{"compound": "pseudomorphic Al0.25Ga0.75N/GaN(0001)", "system": "Al atom (bonded to 3 N at 1.88 to 1.90 Å; 1.9 Å from the defect's centre; 3.6 Å into the Al0.25Ga0.75N from the interface at the N face (000-1) of GaN) at an N vacancy (charge 0; spin moment 1 μB; 4.1 Å into the Al0.25Ga0.75N from the interface at the N face (000-1) of GaN) in a stack", "method": "PBEsol ΔSCF on HSE06 geometries", "remark": "atoms' shifts narrowly missed their lab check; one small model of the interface; the alloy is an ordered stand-in; the frozen core made Al's shifts 12% off in test molecules", "Al 2p core-level shift in the initial-state approximation, with respect to the same atom in the absence of the defect [eV]": 0.64}